Sc₂Mn₃Rh (#194)
functional: r2SCAN, by a search for non-collinear orders
M_tot (noncollinear): 2.47 μB per formula unit

Sr₂Mn₅Sb₄F₂ (#115)
functional: r2SCAN, by a search for non-collinear orders
M_tot (noncollinear): 2.47 μB per formula unit

Fe₂O₃ (#24)
functional: r2SCAN+U, by a search for non-collinear orders
M_tot (noncollinear): 2.50 μB per formula unit

MnF2 (Fm-3m)
functional: r2SCAN+U, by a search for non-collinear orders
M_tot (noncollinear): 0.00 μB per formula unit

Zn₃FeInO₆ (#160)
functional: r2SCAN+U, by a search for non-collinear orders
M_tot (noncollinear): 0.00 μB per formula unit

ZnFeInO₄ (#160)
functional: r2SCAN+U, by a search for non-collinear orders
M_tot (noncollinear): 0.00 μB per formula unit

CdMn3S4 (I-42m)
functional: r2SCAN, by a search for non-collinear orders
M_tot (noncollinear): 0.36 μB per formula unit

BaMn₅Sb₄ (#119)
functional: r2SCAN+rVV10, by a search for non-collinear orders
M_tot (noncollinear): 2.47 μB per formula unit

Tl₄Ca₃Mn₂S₇ (#156)
functional: r2SCAN, by a search for non-collinear orders
M_tot (noncollinear): 0.00 μB per formula unit

Fe₂GeO₅ (#1)
functional: r2SCAN+U, by a search for non-collinear orders
M_tot (noncollinear): 5.00 μB per formula unit

L12-ordered Mn₃Ir
functional: r2SCAN, by a search for non-collinear orders
M_tot (noncollinear): 0.00 μB per formula unit

Mn₃Fe₂WO₉ (#185)
functional: r2SCAN, by a search for non-collinear orders
M_tot (noncollinear): 5.00 μB per formula unit